DFT results

At the vdW-DF-C09 level, Nb2MoSe2Te4 [P3m1] shows a density of states within about 0.2 eV of the Fermi level of 0.792 states/eV per atom.
According to PBEsol, Ca2SbH [P4/nmm] (remark: without LO-TO splitting) has a highest zone-center phonon frequency of 971 cm-1.
At the PBEsol level, Ba2CoB2O6 [R-3m] (+1.2% biaxial strain in the (0001) plane) shows a net magnetic moment of 0.3 μB/atom.
At the r2SCAN level, CaPb3 [Pm-3m] (-3% biaxial strain in the (001) plane) (remark: without LO-TO splitting) shows a highest zone-center phonon frequency of 160 cm-1.
At the BEEF-vdW level, Sc2In2P3F3 [C2] shows a calculated smallest direct gap of 0.740 eV.
According to MACE-MPA-0 (machine-learned potential), Mg6WO8 [Fm-3m] (remark: without LO-TO splitting) has a highest zone-center phonon frequency of 599 cm-1.
According to PBEsol, BaGa2GeO6 [R-3] has a mean electron effective mass of 0.35 m_e.
At the HSE06+D3 level, C34H16 [P21/c] (remark: doubtful) shows a hole mass (harmonic mean over directions) of 2.984 m_e.